Computed values

Ba4SbTe2Cl (space group I4/mmm) was studied in DFT (PBEsol), where its formation energy equals -1.7 eV per atom. Ti4N (space group Pm-3m) was studied in optPBE-vdW, where its formation energy equals -0.8 eV per atom.